DFT results

crystal  symmetry  theory  mean atomic volume [Å3/atom]
Re3N2S3  P-62m  DFT (PBEsol)  12.5
magnesium cadmium zinc oxide MgCdZn2O4  Cm  SevenNet-l3i5 (machine-learned potential)  13.4